crystal	case	method	remark	result
clean anatase TiO₂(101) surface	surface Ti atom (bonded to 5 O, and to F of the adsorbate; 0.7 Å below the adsorbate-free surface's top heavy atom; one of 2 alike) beside intact adsorbed ClF3, coverage = 0.86/nm2	HSE06 ΔSCF on r2SCAN+rVV10 geometries	its lab check passed, but had no case like this; its calibration, in a metal, may not carry over; at best metastable, as a reacted form is lower; less sure for a transition metal in a compound	Ti 2p3/2 binding energy (referenced to the vacuum level of the adsorbate-free surface, calibrated to one measured line) 463.67 eV
clean C54-TiSi₂(001)	surface Ti atom (bonded to 8 Si, and to Cl of the adsorbate; 0.1 Å above the adsorbate-free surface's top heavy atom; one of 2 alike) beside reacted SOCl2 (split into S (on Si and Ti), O (on Si and Ti) and 2 × Cl (on Ti)), coverage = 0.64/nm2	RPBE ΔSCF on r2SCAN+rVV10 geometries	its lab check passed, but had no case like this; the thin slab distorts; the surface is metastable, as it has a lower form; its calibration, in a metal, may not carry over; other products may be lower	BE(Ti 2p3/2) relative to the Fermi edge with single-line experimental calibration 454.20 eV